Calculated properties

* Ag3SeS (C2/m): r2SCAN meta-GGA N_4d(EF) of Ag in states/(eV·Ag atom) 0.15, N_4p(EF) of Se in states/(eV·Se atom) 0.67, N_3p(EF) of S in states/(eV·S atom) 0.46
* monoclinic Bi6La5Sr (C2/m, monoclinic): r2SCAN+rVV10 N_4d(EF) of Sr in states/(eV·Sr atom) 0.18, N_5d(EF) of La in states/(eV·La atom) 0.16, N_4f(EF) of La in states/(eV·La atom) 0.086, N_6s(EF) of Bi in states/(eV·Bi atom) 0.002, N_6p(EF) of Bi in states/(eV·Bi atom) 0.53